[PBE] indium aluminum arsenide (In₃Al₂As₅) (No. 8), biaxial ε∥ = -1.5%, (100) plane: lattice constant a = 14.06 Å, lattice constant b = 4.178 Å, lattice constant c = 10.23 Å, density = 4.857 g/cm³, mean distance to the nearest neighbour = 2.538 Å, shortest distance from As to its first shell of neighbours = 2.456 Å
[PBE] Ti₈Si₇Ge (No. 10), under uniaxial strain of -2.4% in the [100] direction: lattice constant a = 4.139 Å, lattice constant b = 7.389 Å, lattice constant c = 7.674 Å, density = 4.614 g/cm³, mean distance to the nearest neighbour = 2.649 Å, shortest distance from Si to its first shell of neighbours = 2.633 Å